clean p(2×2)-reconstructed Ge(100) surface with asymmetric (buckled) dimers after uptake of 6.3 H atoms/nm², in-plane supercell area: 1.28 nm2 / r2SCAN+rVV10 (remark: from a provisional projection) / initial mean ICOHP of intact Ge–Ge backbonds, surface Ge later bonded to 1 added H -4.86 eV / mean ICOHP of the intact Ge–Ge back bonds after modification, for surface Ge bonded to 1 added H -5.08 eV